Crystal  Space group  Theory  d ln M/d ln V  B [GPa]
Al5HfSc4  No. 123  r²SCAN  1.12  87.6
Ti3In2S8  No. 12  r²SCAN  0.51  68.3
Sc5Co4Zn  P4/mmm  r²SCAN  1.80  93.0
ScVSi  P4/nmm  r²SCAN  0.27  123